Relaxed structures from a DFT study of a free-standing (001) film of 6 cation layers cut from monoclinic (P21/c) ZrO2; 2×1 cell, bare, doped with 1 Ti for Zr per 54 Å² cell

They can include metastable forms, forms that only their symmetry keeps from distorting, and reference structures, such as a clean host or a free molecule. Many lattices were held, and may come from another functional. Learned potentials proposed many of the starting structures, and made any amorphous part.

A film (48 O, 1 Ti and 23 Zr atoms), relaxed in r2SCAN+rVV10:
72
Lattice="10.2594 0 0 0 5.2336 0 0 0 29.2" pbc="T T F"
O 9.247 1.52 6.978
O 4.03 4.414 7.023
O 6.898 4.38 6.995
O 1.072 4.115 7.173
Zr 8.052 0.382 8.001
Zr 5.51 3.433 7.967
Zr 0.103 2.718 8.117
Zr 2.566 4.898 8.242
O 1.641 1.514 8.62
O 6.703 1.798 8.569
O 9.004 4.035 9.115
O 3.917 3.65 9.423
O 3.873 0.981 9.552
O 9.132 1.388 9.659
O 6.381 4.158 9.722
O 1.269 3.877 9.836
Zr 2.636 2.337 10.473
Zr 7.608 2.544 10.46
Zr 10.015 5.043 10.814
Zr 4.831 5.029 10.883
O 6.377 1.203 11.32
O 1.263 1.098 11.353
O 8.456 3.956 11.776
O 3.306 3.898 11.913
O 3.712 1.317 12.159
O 8.815 1.354 12.2
O 5.795 4.124 12.566
O 0.587 4.172 12.587
Zr 2.155 0.219 13.123
Zr 7.3 0.262 13.115
Zr 4.436 2.856 13.503
Zr 9.561 2.853 13.482
O 0.878 1.578 13.987
O 5.998 1.553 13.995
O 8.03 3.973 14.438
O 2.888 3.965 14.499
O 3.29 1.309 14.761
O 8.4 1.311 14.828
O 0.172 3.715 15.269
O 5.304 3.704 15.263
Zr 1.744 2.426 15.749
Zr 6.86 2.412 15.788
Zr 9.13 5.012 16.14
Zr 4.027 5.056 16.14
O 0.389 1.141 16.662
O 5.581 1.1 16.692
O 7.626 3.906 17.068
O 2.468 3.963 17.097
O 2.873 1.387 17.356
O 7.964 1.302 17.492
O 10.065 4.076 17.932
O 4.91 4.16 17.905
Zr 1.355 0.254 18.351
Zr 6.42 0.2 18.473
Zr 8.832 2.739 18.763
Zr 3.535 2.937 18.806
O 10.06 1.153 19.438
O 4.904 1.396 19.448
O 7.281 3.811 19.6
O 2.294 4.3 19.696
O 2.237 1.632 19.874
O 7.392 1.084 20.202
O 4.551 3.772 20.636
O 9.611 3.416 20.717
Zr 3.538 0.353 21.043
Zr 6.052 2.484 21.124
Ti 8.29 4.739 21.186
Zr 0.53 1.724 21.27
O 9.363 0.661 22.092
O 4.977 1.222 22.125
O 2 0.747 22.222
O 7.197 3.808 22.208

A film (48 O, 1 Ti and 23 Zr atoms), relaxed in r2SCAN+rVV10:
72
Lattice="10.2594 0 0 0 5.2336 0 0 0 29.3" pbc="T T F"
O 9.249 1.488 7.015
O 6.898 4.349 7.028
O 4.03 4.384 7.06
O 1.072 4.084 7.21
Zr 8.052 0.35 8.034
Zr 5.511 3.403 8.003
Zr 0.102 2.688 8.155
Zr 2.566 4.867 8.279
O 6.704 1.769 8.601
O 1.639 1.483 8.661
O 9.003 4.004 9.151
O 3.916 3.619 9.461
O 3.872 0.951 9.587
O 9.131 1.356 9.695
O 6.381 4.129 9.755
O 1.267 3.847 9.875
Zr 2.635 2.305 10.51
Zr 7.609 2.516 10.494
Zr 4.832 5 10.919
Zr 10.014 5.012 10.853
O 6.38 1.172 11.35
O 1.259 1.072 11.397
O 8.456 3.927 11.81
O 3.303 3.871 11.953
O 3.711 1.289 12.193
O 8.815 1.326 12.238
O 0.586 4.142 12.63
O 5.794 4.099 12.6
Zr 2.154 0.192 13.161
Zr 7.298 0.236 13.151
Zr 4.432 2.833 13.541
Zr 9.562 2.821 13.522
O 0.871 1.541 14.04
O 6.003 1.541 14.017
O 2.879 3.941 14.545
O 8.03 3.941 14.469
O 3.289 1.288 14.792
O 8.401 1.278 14.867
O 0.164 3.682 15.321
O 5.301 3.69 15.29
Zr 1.739 2.396 15.794
Zr 6.869 2.405 15.809
Zr 4.015 5.036 16.174
Zr 9.13 4.986 16.189
O 0.384 1.116 16.731
O 5.579 1.093 16.704
O 2.456 3.938 17.147
O 7.617 3.897 17.091
O 2.868 1.356 17.382
O 7.972 1.299 17.532
O 4.91 4.157 17.928
O 10.054 4.047 18.004
Zr 1.339 0.231 18.411
Zr 6.409 0.226 18.484
Zr 3.55 2.918 18.824
Zr 8.805 2.714 18.853
O 4.879 1.368 19.449
O 10.037 1.099 19.564
O 7.293 3.896 19.614
O 2.349 4.304 19.754
O 2.238 1.621 19.876
O 7.362 1.251 20.212
O 4.602 3.716 20.665
O 9.653 3.421 20.787
Zr 3.618 0.356 21.027
Ti 6.004 2.499 21.102
Zr 0.61 1.769 21.338
Zr 8.241 4.82 21.319
O 5.174 1.246 22.041
O 7.016 3.553 22.211
O 2.168 0.839 22.256
O 9.509 0.758 22.285

A film (48 O, 1 Ti and 23 Zr atoms), relaxed in r2SCAN+rVV10:
72
Lattice="10.2594 0 0 0 5.2336 0 0 0 29.3" pbc="T T F"
O 9.228 1.492 7.025
O 6.88 4.357 7.031
O 4.012 4.392 7.064
O 1.058 4.081 7.214
Zr 8.028 0.356 8.045
Zr 5.492 3.411 8.006
Zr 0.081 2.693 8.162
Zr 2.547 4.87 8.285
O 6.681 1.777 8.61
O 1.612 1.481 8.675
O 8.987 4.012 9.156
O 3.898 3.621 9.465
O 3.851 0.953 9.591
O 9.108 1.365 9.706
O 6.365 4.142 9.755
O 1.251 3.853 9.879
Zr 2.615 2.307 10.515
Zr 7.585 2.524 10.503
Zr 4.814 5.004 10.923
Zr 9.997 5.017 10.857
O 1.236 1.081 11.414
O 6.358 1.179 11.361
O 8.443 3.931 11.813
O 3.288 3.873 11.957
O 3.691 1.288 12.195
O 8.795 1.328 12.25
O 0.575 4.134 12.625
O 5.785 4.091 12.594
Zr 2.136 0.19 13.168
Zr 7.281 0.235 13.159
Zr 4.418 2.831 13.54
Zr 9.548 2.824 13.528
O 5.976 1.524 14.033
O 0.842 1.525 14.067
O 2.87 3.937 14.546
O 8.022 3.944 14.469
O 3.272 1.288 14.787
O 8.377 1.283 14.881
O 0.166 3.706 15.31
O 5.295 3.69 15.282
Zr 1.723 2.398 15.798
Zr 6.842 2.397 15.824
Zr 4.013 5.042 16.172
Zr 9.112 4.984 16.192
O 5.575 1.082 16.738
O 0.329 1.17 16.785
O 2.453 3.945 17.142
O 7.61 3.882 17.083
O 2.862 1.354 17.36
O 7.956 1.258 17.556
O 4.917 4.132 17.909
O 10.058 4.02 17.975
Zr 1.34 0.223 18.404
Zr 6.403 0.173 18.513
Zr 8.881 2.639 18.829
Zr 3.523 2.936 18.828
O 4.856 1.386 19.477
O 10.006 0.944 19.64
O 7.382 3.816 19.613
O 2.345 4.333 19.739
O 2.156 1.673 19.814
O 7.38 1.151 20.224
O 4.605 3.84 20.624
O 9.822 3.311 20.732
Zr 3.545 0.427 21.025
Ti 0.571 1.701 21.24
Zr 6.062 2.548 21.18
Zr 8.478 4.818 21.243
O 4.973 1.251 22.142
O 9.576 0.899 22.238
O 1.988 0.982 22.16
O 7.235 3.744 22.275

A film (48 O, 1 Ti and 23 Zr atoms), relaxed in r2SCAN+rVV10:
72
Lattice="10.2594 0 0 0 5.2336 0 0 0 29.3" pbc="T T F"
O 9.206 1.482 7.008
O 6.858 4.345 7.016
O 3.991 4.393 7.052
O 1.038 4.073 7.201
Zr 8.006 0.346 8.029
Zr 5.467 3.401 7.988
Zr 0.061 2.683 8.146
Zr 2.524 4.862 8.274
O 6.657 1.766 8.594
O 1.593 1.473 8.657
O 8.964 4.002 9.138
O 3.875 3.611 9.448
O 3.825 0.945 9.591
O 9.087 1.354 9.687
O 6.341 4.129 9.74
O 1.228 3.841 9.866
Zr 2.591 2.301 10.51
Zr 7.564 2.514 10.484
Zr 9.976 5.008 10.839
Zr 4.792 4.991 10.909
O 6.338 1.167 11.342
O 1.219 1.066 11.392
O 8.425 3.918 11.794
O 3.27 3.858 11.939
O 3.669 1.275 12.206
O 8.778 1.314 12.227
O 0.557 4.129 12.613
O 5.765 4.081 12.579
Zr 7.26 0.227 13.132
Zr 2.114 0.179 13.166
Zr 4.4 2.828 13.531
Zr 9.539 2.806 13.506
O 0.841 1.524 14.036
O 5.963 1.523 14.014
O 8.003 3.938 14.446
O 2.866 3.942 14.523
O 3.257 1.299 14.838
O 8.365 1.272 14.85
O 0.137 3.659 15.299
O 5.292 3.701 15.27
Zr 1.705 2.382 15.82
Zr 6.839 2.39 15.802
Zr 9.096 4.974 16.143
Zr 4.006 5.031 16.166
O 0.364 1.061 16.698
O 5.555 1.1 16.71
O 7.69 3.803 17.086
O 2.432 3.952 17.085
O 7.977 1.228 17.528
O 2.723 1.378 17.508
O 4.922 4.152 17.878
O 10.131 4.047 17.958
Ti 1.235 0.124 18.235
Zr 6.37 0.235 18.51
Zr 8.853 2.682 18.806
Zr 3.495 3.005 18.819
O 0.077 1.133 19.448
O 4.955 1.485 19.406
O 2.376 4.707 19.488
O 7.349 3.88 19.588
O 7.491 1.238 20.163
O 2.529 2.138 20.368
O 4.65 3.95 20.533
O 9.719 3.393 20.682
Zr 3.604 0.447 21.083
Zr 6.066 2.607 21.096
Zr 0.707 1.758 21.328
Zr 8.399 4.842 21.278
O 5.027 1.341 22.14
O 1.978 0.435 22.17
O 9.479 0.888 22.271
O 7.151 3.777 22.292

A film (48 O, 1 Ti and 23 Zr atoms), relaxed in r2SCAN+rVV10:
72
Lattice="10.2594 0 0 0 5.2336 0 0 0 29.3" pbc="T T F"
O 9.26 1.481 7.014
O 6.912 4.341 7.024
O 4.045 4.384 7.054
O 1.087 4.074 7.205
Zr 8.062 0.343 8.034
Zr 5.523 3.395 7.994
Zr 0.114 2.682 8.151
Zr 2.579 4.86 8.275
O 6.713 1.761 8.6
O 1.648 1.474 8.659
O 9.017 3.997 9.148
O 3.928 3.609 9.45
O 3.881 0.943 9.587
O 9.141 1.349 9.695
O 6.394 4.122 9.748
O 1.28 3.841 9.87
Zr 2.645 2.299 10.507
Zr 7.618 2.508 10.492
Zr 10.025 5.002 10.849
Zr 4.847 4.993 10.911
O 6.39 1.166 11.35
O 1.269 1.064 11.397
O 8.47 3.916 11.807
O 3.322 3.862 11.936
O 3.721 1.28 12.196
O 8.826 1.314 12.237
O 0.604 4.118 12.621
O 5.81 4.09 12.592
Zr 2.166 0.175 13.155
Zr 7.313 0.224 13.152
Zr 4.451 2.824 13.53
Zr 9.574 2.806 13.521
O 6.025 1.534 14.019
O 0.862 1.494 14.055
O 2.9 3.928 14.508
O 8.048 3.934 14.465
O 3.302 1.279 14.803
O 8.422 1.276 14.869
O 0.182 3.664 15.322
O 5.324 3.69 15.284
Zr 1.75 2.36 15.797
Zr 6.887 2.403 15.803
Zr 4.013 5.012 16.165
Zr 9.187 5.001 16.191
O 5.572 1.101 16.696
O 0.388 1.137 16.806
O 2.507 3.857 17.059
O 7.691 3.894 17.098
O 2.795 1.267 17.425
O 7.972 1.32 17.514
O 4.924 4.153 17.929
O 10.127 4.142 18.015
Ti 1.263 0.334 18.433
Zr 6.404 0.246 18.458
Zr 3.469 2.94 18.741
Zr 8.844 2.771 18.788
O 4.874 1.409 19.406
O 10.085 1.113 19.501
O 2.232 4.45 19.529
O 7.271 3.87 19.607
O 2.195 1.72 19.853
O 7.397 1.22 20.17
O 4.395 3.741 20.633
O 9.67 3.441 20.717
Zr 3.546 0.388 20.965
Zr 5.985 2.546 21.106
Zr 0.607 1.802 21.31
Zr 8.297 4.852 21.286
O 5.031 1.153 22.06
O 2.081 0.783 22.209
O 9.476 0.848 22.267
O 7.073 3.735 22.286

A film (48 O, 1 Ti and 23 Zr atoms), relaxed in r2SCAN+rVV10:
72
Lattice="10.2594 0 0 0 5.2336 0 0 0 29.2" pbc="T T F"
O 9.223 1.512 6.976
O 4.007 4.416 7.018
O 6.874 4.376 6.983
O 1.056 4.102 7.167
Zr 8.024 0.376 7.997
Zr 5.486 3.432 7.957
Zr 0.079 2.712 8.112
Zr 2.542 4.892 8.242
O 1.611 1.503 8.625
O 6.675 1.797 8.562
O 8.984 4.032 9.101
O 3.894 3.643 9.419
O 3.847 0.976 9.55
O 9.104 1.383 9.658
O 6.361 4.162 9.708
O 1.246 3.871 9.834
Zr 7.581 2.544 10.45
Zr 2.611 2.329 10.472
Zr 9.992 5.037 10.81
Zr 4.812 5.026 10.877
O 6.352 1.206 11.319
O 1.238 1.096 11.361
O 8.445 3.939 11.752
O 3.286 3.893 11.912
O 3.693 1.311 12.156
O 8.794 1.331 12.206
O 5.774 4.128 12.558
O 0.571 4.16 12.59
Zr 2.144 0.204 13.121
Zr 7.264 0.269 13.12
Zr 9.551 2.831 13.464
Zr 4.414 2.854 13.506
O 0.854 1.543 14.001
O 5.994 1.582 14.007
O 8.034 3.964 14.386
O 2.854 3.955 14.508
O 3.281 1.307 14.757
O 8.375 1.317 14.844
O 5.277 3.73 15.24
O 0.129 3.657 15.297
Zr 1.719 2.389 15.755
Zr 6.858 2.488 15.809
Zr 9.113 5.023 16.089
Zr 4.016 5.064 16.15
O 0.41 1.029 16.671
O 5.582 1.154 16.696
O 7.459 4.197 16.9
O 2.444 3.926 17.101
O 2.851 1.341 17.344
O 8.006 1.547 17.564
O 4.899 4.18 17.898
O 9.941 3.893 17.983
Zr 1.338 0.182 18.37
Zr 6.491 0.209 18.397
Zr 3.557 2.894 18.77
Ti 8.945 2.675 18.885
O 4.897 1.355 19.418
O 10.017 1.067 19.48
O 7.439 3.716 19.478
O 2.287 4.215 19.701
O 2.244 1.541 19.804
O 7.379 1.047 20.172
O 4.568 3.715 20.594
O 9.763 3.351 20.651
Zr 3.622 0.311 20.985
Zr 6.07 2.442 21.091
Zr 8.392 4.764 21.203
Zr 0.67 1.728 21.275
O 5.073 1.117 22.086
O 9.561 0.743 22.224
O 2.162 0.791 22.217
O 7.188 3.647 22.221

A film (48 O, 1 Ti and 23 Zr atoms), relaxed in r2SCAN+rVV10:
72
Lattice="10.2594 0 0 0 5.2336 0 0 0 29.3" pbc="T T F"
O 9.216 1.528 7.009
O 3.998 4.43 7.045
O 6.866 4.396 7.015
O 1.047 4.119 7.194
Zr 8.016 0.393 8.029
Zr 5.477 3.448 7.987
Zr 0.071 2.731 8.143
Zr 2.535 4.909 8.267
O 6.668 1.816 8.59
O 1.601 1.52 8.655
O 8.976 4.049 9.136
O 3.887 3.663 9.446
O 3.839 0.996 9.576
O 9.094 1.4 9.695
O 6.353 4.182 9.737
O 1.239 3.891 9.857
Zr 2.6 2.351 10.497
Zr 7.572 2.566 10.48
Zr 9.985 5.052 10.843
Zr 4.807 5.05 10.905
O 6.347 1.229 11.344
O 1.233 1.109 11.393
O 8.43 3.964 11.79
O 3.277 3.911 11.933
O 3.68 1.328 12.181
O 8.798 1.353 12.255
O 5.765 4.146 12.589
O 0.572 4.155 12.601
Zr 2.125 0.22 13.148
Zr 7.283 0.277 13.153
Zr 4.414 2.865 13.511
Zr 9.534 2.864 13.525
O 0.82 1.536 14.046
O 5.956 1.566 14.009
O 8.039 4.024 14.423
O 2.917 3.985 14.532
O 3.262 1.322 14.775
O 8.265 1.347 14.931
O 0.181 3.719 15.277
O 5.356 3.658 15.287
Ti 6.722 2.351 15.7
Zr 1.683 2.378 15.792
Zr 4.017 5.051 16.128
Zr 9.031 4.919 16.182
O 5.68 1.137 16.649
O 0.332 1.118 16.742
O 7.676 3.463 16.94
O 2.463 3.923 17.102
O 2.872 1.321 17.349
O 8.054 0.914 17.67
O 10.05 3.964 17.925
O 4.89 4.187 17.858
Zr 1.311 0.17 18.375
Zr 6.362 0.187 18.54
Zr 8.82 2.575 18.734
Zr 3.531 2.927 18.778
O 4.899 1.417 19.426
O 7.334 3.821 19.521
O 10.039 0.955 19.61
O 2.312 4.263 19.717
O 2.245 1.609 19.831
O 7.401 1.199 20.202
O 9.74 3.369 20.631
O 4.622 3.837 20.551
Zr 3.601 0.382 21.013
Zr 6.086 2.566 21.143
Zr 8.458 4.851 21.185
Zr 0.656 1.779 21.308
O 5.03 1.243 22.1
O 2.136 0.794 22.243
O 7.222 3.768 22.232
O 9.544 0.817 22.291

A film (48 O, 1 Ti and 23 Zr atoms), relaxed in r2SCAN+rVV10:
72
Lattice="10.2594 0 0 0 5.2336 0 0 0 29.3" pbc="T T F"
O 9.232 1.482 7.022
O 6.886 4.342 7.02
O 4.021 4.397 7.063
O 1.075 4.06 7.209
Zr 8.03 0.344 8.037
Zr 5.496 3.401 7.994
Zr 0.085 2.684 8.159
Zr 2.553 4.859 8.286
O 6.673 1.758 8.607
O 1.608 1.463 8.683
O 8.999 4.015 9.131
O 3.9 3.603 9.459
O 3.85 0.937 9.598
O 9.1 1.36 9.71
O 6.366 4.122 9.745
O 1.254 3.841 9.882
Zr 2.62 2.295 10.519
Zr 7.56 2.494 10.502
Zr 9.999 5.009 10.841
Zr 4.818 4.985 10.924
O 1.237 1.076 11.416
O 6.364 1.14 11.368
O 8.463 3.898 11.775
O 3.29 3.855 11.963
O 3.701 1.267 12.201
O 8.79 1.282 12.267
O 5.789 4.045 12.576
O 0.565 4.147 12.639
Zr 2.142 0.181 13.168
Zr 7.294 0.157 13.189
Zr 9.555 2.787 13.476
Zr 4.438 2.8 13.553
O 6.02 1.498 14.038
O 0.883 1.582 14.044
O 7.967 3.744 14.37
O 2.862 3.922 14.543
O 3.272 1.281 14.795
O 8.418 1.062 14.94
O 0.079 3.749 15.341
O 5.308 3.679 15.281
Zr 1.72 2.407 15.794
Zr 6.941 2.4 15.794
Zr 4.044 5.037 16.154
Ti 9.226 4.95 16.187
O 0.311 1.078 16.675
O 5.558 1.128 16.689
O 7.719 4.063 16.971
O 2.464 3.968 17.123
O 2.814 1.397 17.358
O 7.914 1.463 17.533
O 10.067 4.092 17.931
O 4.936 4.18 17.916
Zr 1.319 0.259 18.391
Zr 6.42 0.293 18.443
Zr 8.832 2.778 18.82
Zr 3.531 2.967 18.802
O 4.896 1.424 19.436
O 10.044 1.153 19.551
O 7.307 3.934 19.583
O 2.289 4.319 19.721
O 2.254 1.651 19.855
O 7.421 1.279 20.172
O 4.522 3.794 20.646
O 9.736 3.521 20.711
Zr 3.6 0.409 21.033
Zr 6.062 2.591 21.15
Zr 0.663 1.879 21.309
Zr 8.377 4.937 21.268
O 5.087 1.206 22.102
O 2.136 0.891 22.255
O 9.531 0.933 22.278
O 7.174 3.799 22.28

A film (48 O, 1 Ti and 23 Zr atoms), relaxed in r2SCAN+rVV10:
72
Lattice="10.2594 0 0 0 5.2336 0 0 0 29.3" pbc="T T F"
O 9.246 1.426 7.016
O 6.893 4.298 7.025
O 4.043 4.378 7.056
O 1.093 3.99 7.209
Zr 8.039 0.299 8.036
Zr 5.501 3.358 7.999
Zr 0.091 2.625 8.165
Zr 2.564 4.808 8.275
O 6.699 1.726 8.604
O 1.597 1.39 8.696
O 8.991 3.952 9.14
O 3.888 3.555 9.432
O 3.859 0.896 9.611
O 9.118 1.302 9.698
O 6.36 4.078 9.76
O 1.246 3.778 9.89
Zr 2.627 2.234 10.53
Zr 7.594 2.467 10.496
Zr 10.028 4.969 10.839
Zr 4.793 4.917 10.933
O 6.326 1.149 11.345
O 1.24 1.025 11.438
O 8.497 3.887 11.805
O 3.311 3.736 11.907
O 8.779 1.316 12.22
O 3.597 1.145 12.268
O 5.789 4.069 12.595
O 0.634 4.182 12.672
Ti 2.034 0.24 13.134
Zr 7.25 0.242 13.132
Zr 4.346 2.827 13.527
Zr 9.547 2.819 13.489
O 0.92 1.473 13.967
O 5.97 1.545 14.003
O 8.013 3.946 14.436
O 2.814 4.115 14.436
O 8.389 1.294 14.827
O 3.293 1.426 14.828
O 0.112 3.621 15.288
O 5.241 3.703 15.263
Zr 1.724 2.42 15.784
Zr 6.837 2.427 15.768
Zr 9.109 4.99 16.142
Zr 3.983 5.09 16.109
O 0.38 1.103 16.661
O 5.56 1.12 16.68
O 7.579 3.925 17.059
O 2.445 3.954 17.081
O 2.835 1.372 17.375
O 7.961 1.318 17.479
O 10.026 4.061 17.942
O 4.877 4.193 17.9
Zr 1.311 0.242 18.385
Zr 6.39 0.236 18.439
Zr 8.787 2.728 18.806
Zr 3.524 2.94 18.782
O 4.884 1.404 19.428
O 10.029 1.126 19.531
O 7.27 3.892 19.604
O 2.277 4.29 19.699
O 2.234 1.628 19.847
O 7.405 1.246 20.143
O 4.506 3.764 20.642
O 9.701 3.481 20.695
Zr 3.579 0.38 21.021
Zr 6.042 2.557 21.144
Zr 0.641 1.849 21.293
Zr 8.351 4.896 21.263
O 5.072 1.162 22.091
O 2.113 0.856 22.241
O 9.51 0.899 22.261
O 7.156 3.758 22.284
